| compound | space group | system | theory | remark | result |
|---|---|---|---|---|---|
| Al(CH₃)₃Cl* fragmentation step giving Al(CH₃)₂Cl* + CH₃* on an IrAl(110) slab with an Al/Ir mixed termination | - | - | rev-vdW-DF2 | this method puts whole depositions too far uphill | reaction energy for separately adsorbed reactants and products -1.03 eV |
| CH₃NCN(ads) → CH₃N(ads) + CN(ads) on CoSi₂(111) with Si termination | - | - | rev-vdW-DF2 | not checked against measurements | reaction energy for separately adsorbed reactants and products 0.46 eV |
| InGaZnO4 | P2/m | Ag on Ga's site, Ga and Zn ordered in rows, charge +1, spin 1/2, about Cs symmetry, nucleus: Ag with 5 O at 1.97 to 2.25 Å, part of the defect, 2.25 Å from the atom with the most spin | PBEsol on HSE06 geometries | transition-metal guests' couplings missed their lab check; the orbital term is left out, and may be large | axial component b of the ¹⁰⁷Ag hyperfine tensor (A_∥ = A_iso + 2b) -9.36 MHz |
| GaMe3 adsorbed on Si(110), with one H on each top Si atom | - | coverage 0.80 per nm², intact | ωB97M-V//r²SCAN+rVV10 | not checked against measurements | adsorption energy (negative if bound) -0.46 eV |